Computed values

Q: What does DFT (r2SCAN) give for an O vacancy with added N near the interface of amorphous Al2O3 on bixbyite In2O3(001) (0.0 Å into the bixbyite In2O3 from interface 1) (remark: one site in one model; not checked against measurements)?
A: The reaction energy ΔE for passivation with a reservoir of N2 molecules and the Fermi level in the middle of the bixbyite In2O3 band gap (exothermic if ΔE < 0) is 1.73 eV and the passivation reaction energy (negative if exothermic) from NH3, releasing 3/2 H2 (Fermi level at mid-gap of bixbyite In2O3) is 2.72 eV.

Q: What does one-shot HSE06 on r²SCAN+rVV10 orbitals and geometries give for a freestanding HfO2 membrane with (-101) faces and 8 cation layers, derived from the monoclinic P21/c polymorph (biaxial strain ε = -3%, bare surfaces) (remark: not checked against measurements)?
A: The surface energy γ (mean of both faces, relative to the equally strained crystal) is 1.39 J m-2, the energy difference ΔE relative to the undeformed monoclinic (P21/c) bulk crystal is 422.1 meV per cation and the parent-crystal energy at the film's strain, referenced to the bulk monoclinic P21/c phase at zero strain is 67.9 meV per cation.

Q: What does DFT (r2SCAN) give for a Zn atom (bonded to 3 O; 3.17 Å from the defect) at an O vacancy holding one H (charge +1; as H on metal; the missing O was bonded to 1 In, 1 Ga and 1 Zn; nearest metals Ga at 1.8 Å, Zn at 1.9 Å, In at 2.2 Å, Zn at 3.2 Å and Ga at 3.2 Å) in a-InGaZnO4 cooled at a rate of 270 × 10¹² K/s (remark: such values missed their lab check; a learned potential made the glass)?
A: The electric quadrupole interaction constant C_Q(⁶⁷Zn) is 46.4 MHz and the asymmetry parameter η of the electric field gradient tensor is 0.41.

Q: What does harmonic transition-state theory on optB88-vdW//rev-vdW-DF2 give for the reaction Si2* → 2 Si* on Si-terminated tetragonal MoSi2(112) (remark: the same calculation in rev-vdW-DF2 missed its lab check on barriers; the saddle has no imaginary mode on a rigid slab; the surface itself rearranges)?
A: The base-10 logarithm of the per-site reverse rate constant in s⁻¹ at 300 °C and unit coverages is 11.6.

Task: estimate the ωB97M(2)//PBE0-D3(BJ) result for the gas-phase reaction Zr(MeCp)2Me(OMe) + H2O → Zr(MeCp)2Me(OH) + MeOH (remark: not checked against measurements; the saddle lies below the separated products; the barrier from the reactants' complex may be much higher).
Answer: ΔH^‡ at 298 K for one step, referenced to isolated reactants 12.1 kJ/mol

Q: What does transition-state theory on r²SCAN+rVV10 give for dicarbonyl(methylcyclopentadienyl)(nitrosyl)molybdenum adsorbed on TiN(111), with a full layer of O in the places of the next N, and H on one O in three (0.93 nm² cell) (remark: not checked against measurements)?
A: The Arrhenius Ea for molecular desorption at 250 °C is 0.82 eV, the log10 of the frequency factor for molecular desorption in s⁻¹ at 250 °C is 18.1, the decadic logarithm of the molecular desorption rate constant in s⁻¹ at 150 °C is 8.4, the decadic logarithm of the molecular desorption rate constant in s⁻¹ at 250 °C is 10.3, the decadic logarithm of the molecular desorption rate constant in s⁻¹ at 350 °C is 11.5 and the decadic logarithm of the molecular desorption rate constant in s⁻¹ at 450 °C is 12.4.

Q: What does r²SCAN + transition-state theory with r²SCAN vibrations give for an aluminum-site vacancy (VAl) in Al2Ti (Cmmm, #65) (a < b setting) (remark: this method missed its lab check on diffusion in compounds)?
A: The log10 of the defect diffusion coefficient along the a axis in cm²/s at 300 °C is -11.8.

Q: What does HSE06-D3(BJ)//r²SCAN+rVV10 give for the reaction Al(NMe2)2* + F* + Ga(NMe2)3(g) → Al(NMe2)3* + GaF(NMe2)2(g) at a top Al atom (originally bonded to 2 O and 2 F) on amorphous Al2O3 with 7.2×10¹⁴ F atoms/cm² (surface unit cell of 1.11 nm²) (remark: not checked against measurements; a state may be metastable; one patch of a glass that a learned potential made; the surface is metastable, as it has a lower form)?
A: The reaction energy of the ligand's uptake is 0.34 eV.

Q: What does DFT (r2SCAN) give for antimony on the aluminum site (SbAl) in α-aluminum fluoride?
A: The Bader charge on Sb for defect charge state q = +2 is 3.49 e, the Bader charge on Sb for defect charge state q = +1 is 2.90 e, the Bader charge on Sb for defect charge state q = 0 is 2.38 e and the Bader charge on Sb for defect charge state q = -2 is 0.99 e.

Q: What does B3LYP-D4/C-PCM give for the first transition state in the aqueous cleavage of the Ti-O bond of Ti(OH)3-OSi(OH)3 (a cluster model of a silicate of Ti) by HF2⁻ (3 further explicit waters, etchant at 1 mol/L, a path on which the metal first binds the new group; at this point: Ti-F forms)?
A: The length of the Ti–O bond to the leaving group is 1.826 Å, the magnitude of the imaginary vibrational frequency is 99 1/cm, the d(Ti–F) of the forming bond is 2.750 Å and the angle between the incoming and leaving groups at the reaction center is 77 °.

Task: estimate the r²SCAN-D4//ωB97X-D3(BJ) result for the gas-phase reaction Si(CH3)3(N(CH3)2) + cyclo[NHSiH2NHSiH2] → Si(CH3)3(NHSiH2NHSiH2N(CH3)2) (second reactant: a molecular model of a silazane ring of two Si; surface modeled: silicon nitride) (remark: not checked against measurements; a structure keeps a stray imaginary mode).
Answer: activation enthalpy at 298 K relative to the separated reactants on the singlet surface 40.9 kJ/mol

Q: What does r²SCAN-D4/SMD//B3LYP-D4 give for the wet-etch step in which aqueous NH2OH, reacting through its O, breaks the W-O bond of WO2(OH)-OWO2OH (cluster model for WO3) (3 additional explicit water molecules, 1 M etchant, pathway in which the metal first binds the incoming group) (remark: this method missed its lab check; includes the metal's uptake of water; the metal may hold too few waters; forms with a further bridge, which can be much lower, were left out)?
A: The reactant-complex free energy at 25 °C, referenced to the free reactants is -51.0 kJ/mol, the relative Gibbs energy of TS1 (W-O bond forming and H transfer, 25 °C, separated reactants taken as zero) is -33.6 kJ/mol, the relative free energy ΔG of IM1 at 25 °C (bond still intact, new ligand other than water at the metal centre, separated reactants taken as zero) is -64.8 kJ/mol, the Gibbs free energy change from the isolated reactants to the second transition state (hydrogen transfer) at 25 °C is -24.0 kJ/mol, the second-intermediate free energy referenced to the free reactants (bond not yet broken, entering group other than water bonded to the metal, 25 °C) is -35.7 kJ/mol and the product-complex free energy at 25 °C, referenced to the free reactants is -12.2 kJ/mol.